Simulation summary

Q: What does r²SCAN give for monoclinic Cd1 Cu2 Pb1 S3 Se1 [Cm]?
A: The formation energy per atom is -0.42 eV/atom.

Task: estimate the time-dependent r²SCAN result for monoclinic Ca1 S8 V4 [Cm].
Answer: main EELS peak energy (TDDFT) 21.2 eV